Calculated properties

Q: What does PBEsol give for O substituting for Cl (O_Cl) (10-fold site) in Ba1 Cl4 Sr1 (R-3m, no. 166) (sublattice concentration 1/16)?
A: The cell spin magnetic moment is 1 Bohr magnetons and the maximum local spin moment is 0.870 Bohr magnetons.

Q: What does LDA give for rock-salt NpSe(110) surface (10.1 Å thick)?
A: The net magnetization is 2.19 μB/atom.